rhombohedral Pb$_{3}$SnO$_{6}$ (space group R$\bar{3}$), at 1.5 GPa | HSE06 | lowest ω$_{opt}$(Γ) (< 0 if imaginary): 61.39 1/cm
rhombohedral RbMgP$_{3}$O$_{6}$ (space group R3) | MACE-MPA-0 (machine-learned potential) | lowest ω$_{opt}$(Γ) (< 0 if imaginary): 77.73 1/cm
antifluorite Mg$_{2}$Si, +3% equibiaxial strain in (110) | HSE06 | lowest ω$_{opt}$(Γ) (< 0 if imaginary): 235.1 1/cm
SrAl2GaSi (space group I4mm) | r2SCAN | lowest ω$_{opt}$(Γ) (< 0 if imaginary): 106.3 1/cm
zinc-blende CdSe (space group F$\bar{4}$3m), -1% equibiaxial strain in (110) | r2SCAN | lowest ω$_{opt}$(Γ) (< 0 if imaginary): 166.2 1/cm | directionally averaged lattice thermal conductivity κ$_{L}$ at 300 K: 8.517 W/m·K | average lattice thermal conductivity of the isotopically pure crystal at 300 K: 8.856 W/m·K; vs experimental value: unstrained CdSe (P63mc): thermal conductivity = 9 W/(m K) (300 K, approximate)
rhombohedral Ta$_{2}$W$_{4}$Ti (space group R$\bar{3}$m) | PBEsol | lowest ω$_{opt}$(Γ) (< 0 if imaginary): 122.6 1/cm | ρ$_{ph}$(300 K) in the ab plane: 12.91 μΩ cm | phonon-limited resistivity along the c axis at 300 K: 13.12 μΩ cm | e-ph coupling constant: 0.505 | electronic mean free path at T = 300 K: 5.942 nm
tetragonal MgHgZn$_{2}$S$_{4}$ (space group P$\bar{4}$m2) | HSE06 | lowest ω$_{opt}$(Γ) (< 0 if imaginary): 38.45 1/cm
orthorhombic Hf$_{2}$V$_{2}$N$_{3}$ (space group Imm2) | PBEsol | lowest ω$_{opt}$(Γ) (< 0 if imaginary): 129.0 1/cm | e-ph coupling constant: 0.719 | electronic mean free path at T = 300 K: 2.128 nm